Simulation summary

Within HSE06 on r²SCAN geometries, an O atom (bonded to 1 Ga and 3 Zn; 3.29 Å from the defect) at interstitial H (charge +1; as a hydroxyl; nearest metals Ga at 2.2 Å, Zn at 2.3 Å, Zn at 2.3 Å, Zn at 2.7 Å and Zn at 2.8 Å) in amorphous In-Ga-Zn-O (In:Ga:Zn = 1:3:6) (remark: such values missed their lab check; a learned potential made the glass; includes a lasting rearrangement of the glass) is found to have a ¹⁷O C_Q of 5.82 MHz.

Within LAK on r²SCAN geometries, an O atom (bonded to 1 In, 1 Ga and 1 Zn; 3.00 Å from the defect) at an O vacancy (charge +2; the missing O was bonded to 2 In and 1 Ga; nearest metals In at 2.3 Å, In at 2.3 Å, Ga at 3.2 Å, Ga at 3.3 Å and Ga at 3.3 Å) in amorphous In-Ga-Zn-O (In:Ga:Zn = 1:1:2) (remark: such values missed their lab check; a learned potential made the glass; includes a lasting rearrangement of the glass) is found to have a ¹⁷O C_Q of 4.67 MHz.

An O atom (bonded to 1 In, 1 Ga and 1 Zn at 1.79 to 2.09 Å) in amorphous In-Ga-Zn-O (In:Ga:Zn = 1:4:1) (melt-quench model no. 5, without defects) was studied in r2SCAN (remark: such values missed their lab check; a learned potential made the glass), where its ¹⁷O C_Q equals 3.75 MHz and its quadrupolar asymmetry equals 0.80.

An O atom (bonded to 2 In and 2 Zn; 2.52 Å from the defect) at an O vacancy (charge +2; the missing O was bonded to 1 In and 4 Zn; nearest metals Zn at 2.0 Å, Zn at 2.1 Å, Zn at 2.3 Å, In at 2.4 Å and Zn at 3.0 Å) in amorphous oxide of In and Zn in the atomic ratio 1:3 was studied in LAK on r²SCAN geometries (remark: such values missed their lab check; a learned potential made the glass; includes a lasting rearrangement of the glass), where its ¹⁷O C_Q equals 2.66 MHz.

Within LAK on r²SCAN geometries, an O atom (bonded to 2 In and 2 Ga; to 2 In and 1 Ga without the defect; 3.85 Å from the defect) at interstitial H (charge -1; as H on metal; nearest metals Ga at 1.8 Å, In at 1.9 Å, In at 3.0 Å, In at 3.6 Å and In at 3.7 Å) in amorphous oxide of In and Ga in the atomic ratio 1:1 (remark: such values missed their lab check; a learned potential made the glass; usually not the lowest form at this charge; includes a lasting rearrangement of the glass) is found to have a ¹⁷O C_Q of -1.25 MHz.

Within LAK on r²SCAN geometries, an O atom (bonded to 2 In and 2 Zn; 3.86 Å from the defect) at two interstitial H from a split H2 (charge 0; as one H on metal and a hydroxyl; the metals nearest to either H are Zn at 1.7 Å, Zn at 1.8 Å, Zn at 2.2 Å, In at 2.6 Å and In at 2.8 Å) in amorphous In-Ga-Zn-O (In:Ga:Zn = 2:1:3) (remark: such values missed their lab check; a learned potential made the glass) is found to have a ¹⁷O C_Q of -2.03 MHz.

Within LAK on r²SCAN geometries, an O atom (bonded to 2 In and 1 Ga; 3.66 Å from the defect) at interstitial H (charge -1; as a hydroxyl; nearest metals Ga at 2.3 Å, Ga at 2.6 Å, In at 2.7 Å, Ga at 2.8 Å and Ga at 3.1 Å) in amorphous oxide of In and Ga in the atomic ratio 1:5 (remark: such values missed their lab check; a learned potential made the glass; metals trap two of the electrons, and in HSE06 such forms are almost never as stable as charge +1) is found to have a ¹⁷O C_Q of 3.88 MHz.

An O atom (bonded to 4 In at 2.11 to 2.31 Å) in amorphous In-Zn oxide (In:Zn = 5:1) (defect-free, quenched sample 5) was studied in r2SCAN (remark: such values missed their lab check; a learned potential made the glass), where its ¹⁷O C_Q equals 2.64 MHz and its quadrupolar asymmetry equals 0.24.

Within r2SCAN, an O atom (bonded to 4 Zn; 3.14 Å from the defect) at an O vacancy (charge 0; the missing O was bonded to 1 Ga and 3 Zn; nearest metals Ga at 1.5 Å, Zn at 1.6 Å, Zn at 2.7 Å, Zn at 2.8 Å and Zn at 3.1 Å) in amorphous oxide of Ga and Zn in the atomic ratio 1:5 (remark: such values missed their lab check; a learned potential made the glass) is found to have a ¹⁷O C_Q of -1.54 MHz and a quadrupolar asymmetry of 0.75.

Within r2SCAN, an O atom (bonded to 1 In and 2 Ga; 3.30 Å from the defect) at an O vacancy (charge 0; the missing O was bonded to 2 In and 1 Ga; nearest metals Ga at 1.6 Å, In at 1.9 Å, In at 2.6 Å, Ga at 3.1 Å and In at 3.6 Å) in amorphous oxide of In and Ga in the atomic ratio 2:1 (remark: such values missed their lab check; a learned potential made the glass) is found to have a ¹⁷O C_Q of 4.98 MHz and a quadrupolar asymmetry of 0.67.

An O atom (bonded to 4 In at 2.10 to 2.32 Å) in amorphous In-Ga-Zn-O (In:Ga:Zn = 3:2:1) (melt-quench model no. 6, without defects) was studied in HSE06 on r²SCAN geometries (remark: such values missed their lab check; a learned potential made the glass), where its ¹⁷O C_Q equals 1.47 MHz.

An O atom (bonded to 4 Zn; 2.21 Å from the defect) at an O vacancy (charge +2; the missing O was bonded to 1 In and 2 Zn; nearest metals Zn at 1.9 Å, Zn at 2.2 Å, Zn at 2.6 Å, In at 3.0 Å and In at 3.4 Å) in amorphous In-Ga-Zn oxide (In:Ga:Zn = 1:1:4) was studied in HSE06 on r²SCAN geometries (remark: such values missed their lab check; a learned potential made the glass), where its ¹⁷O C_Q equals 1.50 MHz.